First-principles data

Task: estimate the r²SCAN result for diffusion of the pair of substitutional Ta and a vacancy on Al sites along the Σ5 (310)[001] symmetric tilt grain boundary in CsCl-type IrAl (remark: not checked against measurements).
Answer: segregation energy relative to the same defect in bulk IrAl (negative = favourable) -1.20 eV